Calculated properties

## Pt3Sn in P63/mmc, (10-10) surface
r²SCAN results
vacuum work function: 4.94 eV